Within one-shot HSE06 on r2SCAN+rVV10 orbitals and geometries, a freestanding (-111)-oriented monoclinic Hf0.5Zr0.5O2 (P21/c) thin film with a thickness of 6 cation layers (planes alternating Hf and Zr, unpassivated, 1 Ba substituting Hf plus 1 O vacancy per 44 Å² surface cell, dopants mid-film) (remark: not checked against measurements) is found to have a solution energy (taking up rock-salt BaO and giving off monoclinic HfO2) of 1.979 eV per Ba.